Simulation summary

compound; space group; system; functional; result; experiment
full-Heusler MnCo2Si; -; -; DFT (PBEsol); "elastic constant C12 192.8 GPa; elastic constant C44 159.7 GPa; largest spin moment on one atom 2.932 μB; Poisson's ratio (Hill average) 0.289; longitudinal speed of sound in a polycrystal 7.227 km/s; transverse speed of sound in a polycrystal 3.934 km/s"; ordered moment 3.57 μB (Heusler, for Mn)
cubic MnCuCoAl; #216; -; DFT (PBEsol); "elastic constant C12 152.6 GPa; elastic constant C44 131.9 GPa; largest spin moment on one atom 3.029 μB; Poisson's ratio (Hill average) 0.334; longitudinal speed of sound in a polycrystal 5.850 km/s; transverse speed of sound in a polycrystal 2.919 km/s"; -
cubic Co2InGe; #225; -; DFT (PBEsol); "elastic constant C12 127.4 GPa; elastic constant C44 3.87 GPa; largest spin moment on one atom 0.695 μB; Poisson's ratio (Hill average) 0.457"; -
tetragonal Co2MnGa; #123; initially P4/mmm, polymorph 2; DFT (PBEsol); "elastic constant C12 88.22 GPa; elastic constant C13 183.3 GPa; elastic constant C33 280.3 GPa; elastic constant C44 155.3 GPa; largest spin moment on one atom 2.788 μB; energy relative to the P4/mmm (form 1) structure -23.11 meV/atom"; Co2MnGa (L21, Fm-3m): ordered moment 3 μB (for Mn)